Computed values

[r²SCAN on r²SCAN+rVV10 geometries] clean m-HfO2(001), Si atom (in C6H15O3Si; bonded to 3 O, and to O of the surface) of reacted Si(OEt)4 (split into C6H15O3Si (on Hf and O) and C2H5O (on Hf)), coverage 0.95 per nm² (remark: the surface is metastable, as it has a lower form; other products may be lower): Si Bader charge (ground state) = 3.19 e, Bader charge on Si in the core-hole state, including the charge of the hole = 3.40 e, core-hole-induced increase in the adsorbate's Bader electron count (overestimates CT) = 0.28